Computed values

According to PBEsol, an isolated sheet of TaPtS3Se (remark: doubtful) has a work function of 4.96 eV.